Formula; Space group; System; Theory; Result
CoIn6; P4/mmm; ε_[100] = +1%, uniaxial; BEEF-vdW; DOS near EF (about ±0.2 eV) 0.629 states/eV per atom
Cu3AgCd2Si2Se4Te4; C2; on the lattice of Cu3AgCd2Si2S4Te4; HSE12s; computed smallest direct gap 1.302 eV